First-principles data

DFT-r2SCAN run on Ni2PtF8 (100) (C2/m), 9.2 Å slab (remark: not the ground state) finished: ionization potential (IP) = 7.39 eV